Simulation summary

Calculations on CsTiSeS$_{2}$(100) [P$\bar{1}$] (10.8 Å film) with AM05 (remark: doubtful: it includes the strain energy of another functional's geometry) yield a surface energy of 0.26 J/m².

Calculations on W$_\text{Hg}$ in stannite-type Cu$_{2}$HgSiTe$_{4}$ (1 in 4) with LDA (remark: doubtful: the moment doesn't fit the electron count, so bands are partly filled on this k-mesh) yield a net spin moment of the cell of 1.616 μB and a largest spin moment on one atom of 0.788 μB.

With OFR2, we obtain for Cd$_\text{Cu}$ in Pt$_{7}$Cu [Fm$\bar{3}$m] (1 in 4) (remark: doubtful: it includes the strain energy of another functional's geometry) a substitution energy of -0.54 eV.

With r2SCAN, we obtain for a sheet of Mn$_{2}$Ga$_{2}$Se$_{5}$ [P$\bar{3}$m1] (1 layer) (remark: not the ground state) an ionization potential of 4.10 eV.

Calculations on a (001) film of Pd$_{2}$Au$_{5}$Ag$_{2}$ (about 8 Å thick (on the ordered crystal's own axes), with Zn for the outermost Au) with PBEsol yield a work function of 4.17 eV.

Calculations on Ti$_{4}$CoBi$_{2}$(101) [I4/mcm] (6.5 Å film) with PBEsol yield a density of states within about 0.2 eV of the Fermi level of 1.198 states/eV per atom.

Calculations on Ba$_{2}$CuN$_{2}$ [I4/mmm] with PBEsol yield a density of states within about 0.4 eV of the Fermi level of 0.553 states/eV per atom.

With r2SCAN+SOC, we obtain for MgScZr$_{2}$(110) [P4mm] (11.1 Å film) a calculated band gap of 0.00 eV.

With HISS, we obtain for a (100) film of Co3PtNi2 (about 11 Å thick (on the ordered crystal's own axes), with Cu for the outermost Ni) a calculated band gap of 0.00 eV.

With LDA, we obtain for B4CO4 [I-4] (remark: doubtful: it includes the strain energy of another functional's geometry) a formation energy of -2.05 eV per atom.

With PBEsol, we obtain for Na$_{2}$LiCoH$_{6}$(11$\bar{2}$0) [P$\bar{3}$m1] (10.0 Å film) a surface energy of 0.42 J/m².

Calculations on Au$_{5}$Cu$_{4}$Ga$_{2}$(100) [C2/m] (4.3 Å film) with r2SCAN yield a work function of 4.71 eV.